DFT results

r²SCAN predicts that a neutral missing hafnium atom ($\mathrm{V_{Hf}}$) (next to 4 Ge) in Hf$_3$Ge (P1) (32-atom supercell, Hf-rich conditions) has a defect formation energy of 3.07 eV.

HSE06 gives Pb substituting for In in a sheet of InGaSeTe (1 in 9) (remark: doubtful) an E$_{vac}$ − E$_{VBM}$ of 4.46 eV.

HSE06 gives Sn$_5$SSe$_4$ (I4/mmm) (remark: doubtful: the gap is so narrow that the bands may be crossed or inverted) a theoretical energy gap of 0.03 eV.

Stillinger-Weber (force field) gives a Cd$_3$Hg$_2$STe$_4$(010) slab (P1) (film thickness 9.0 Å) a surface energy σ of 0.55 J m⁻².

r²SCAN predicts that MgNi$_6$Ge$_6$ (P6/mmm) has an a of 5.043 Å, a c lattice constant of 7.790 Å, a mass density of 7.863 g/cc, an average distance from each atom to its closest neighbor of 2.457 Å and a minimum nearest-neighbour distance of 2.429 Å.

r²SCAN gives the (001) surface of AgCu (P4/nmm) (14.0 Å film) a near-Fermi-level density of states (DOS, window half-width ≈ 0.2 eV) of 0.278 states/eV per atom.

PBEsol predicts that La$_4$Te$_3$S (R-3m) has an elastic tensor component C$_{33}$ of 86.43 GPa, an elastic tensor component C$_{44}$ of 55.92 GPa, a ν$_{VRH}$ of 0.311, a polycrystalline longitudinal elastic wave velocity v$_l$ of 3.985 km/s, a shear sound speed (polycrystalline) of 2.086 km/s and a θ$_D$^el of 222.5 K.

HSE06 gives a Ti$_2$NiAl(100) slab (I4/mmm) (film thickness 10.3 Å) a near-Fermi-level density of states (DOS, window half-width ≈ 0.2 eV) of 0.577 states/eV per atom.

HSE06 predicts that a neutral rhodium-on-iridium antisite defect ($\mathrm{Rh_{Ir}}$) (site 1 of 2) in Y$_2$Ir$_4$RhB$_4$ (Fmmm) (supercell size: 33 atoms) has a near-Fermi-level density of states (DOS, window half-width ≈ 0.4 eV) of 0.220 states/eV per atom.

PBEsol predicts that a (110) film of YPdNiIn (approx. thickness 9 Å, Pb instead of the outermost In) has a theoretical energy gap of 0.00 eV.

r²SCAN+rVV10 predicts that an aluminum substitutional on silicon ($\mathrm{Al_{Si}}$) (site 3 of 3) in Y$_2$Ir$_3$GaSi$_4$ (C222) (sublattice concentration 1/12) has a near-Fermi-level density of states (DOS, window half-width ≈ 0.4 eV) of 0.438 states/eV per atom.

PBEsol predicts that a cesium substitutional on barium ($\mathrm{Cs_{Ba}}$) in Ba$_2$IrPt$_3$Ge$_4$ (P-4m2) (sublattice concentration 1/8) has a near-Fermi-level density of states (DOS, window half-width ≈ 0.4 eV) of 0.570 states/eV per atom.

LDA gives Sn$_4$Si$_3$Ge$_5$ (Cm) a ΔE$_f$ of 0.09 eV/atom.

r²SCAN gives a boron substitutional on nitrogen ($\mathrm{B_{N}}$) (site 2 of 4) in TaNb$_7$N$_4$ (P3m1) (sublattice concentration 1/16) a near-Fermi-level density of states (DOS, window half-width ≈ 0.4 eV) of 0.420 states/eV per atom.

r²SCAN predicts that a BaCo$_2$Ga$_5$(100) slab (Immm) (film thickness 8.1 Å) has a workfunction of 3.76 eV.

optB88-vdW gives a neutral missing tin atom ($\mathrm{V_{Sn}}$) (next to 2 S and 4 Se) in Sn$_3$PtS$_4$Se$_4$ (Pm) (vs. pure elements, 24 atoms/cell) (remark: doubtful: it includes the strain energy of another functional's geometry) a defect formation energy of 3.50 eV.

vdW-DF-cx predicts that Ni$_4$AuZn$_3$ (Pmma) has a near-Fermi-level density of states (DOS, window half-width ≈ 0.4 eV) of 0.623 states/eV per atom.

r²SCAN gives a neutral Sb vacancy in zinc-blende InSb (F-43m) (32-atom cell) an average outward movement of the atoms coordinating the defect site of -0.349 Å and a displacement d$_{max}$ of the most displaced host atom of 0.349 Å.

r²SCAN gives a LaRhGa$_3$(100) slab (I4mm) (film thickness 6.4 Å) an average distance from each atom to its closest neighbor of 2.621 Å, a slab thickness d between the centres of the outermost atoms of 4.593 Å and a minimum nearest-neighbour distance of 2.447 Å.

WC gives Na10CuAgAs4 (P2/m) an electron effective mass m* of 0.13 m0.

HSE06 gives In$_6$P$_2$As$_3$Sb (C2) a theoretical largest eigenvalue gap in the neighborhood of the Fermi level of 0.561 eV and a theoretical occupied-unoccupied gap of 0.561 eV.

BLYP predicts that ScTaAu8 (P4/m) has a theoretical energy gap of 0.00 eV.

r²SCAN predicts that a Pt$_4$CuGa(100) slab (C2/m) (film thickness 11.0 Å) has an average distance from each atom to its closest neighbor of 2.594 Å, a slab thickness d between the centres of the outermost atoms of 8.897 Å and a minimum nearest-neighbour distance of 2.564 Å.

vdW-DF predicts that Y$_2$MgZn$_{23}$ (Cm) has a near-Fermi-level density of states (DOS, window half-width ≈ 0.4 eV) of 0.228 states/eV per atom.